{"formula": "InGaZnO4 in a low-density amorphous state at 5.24 g/cm³", "case": "Zn atom (bonded to 4 O at 1.89 to 2.10 Å), quenched structure 3, no defects", "xc": "LAK on r²SCAN geometries", "remark": "such values missed their lab check; a learned potential made the glass", "quadrupole coupling C_Q of ⁶⁷Zn [MHz]": 24.7}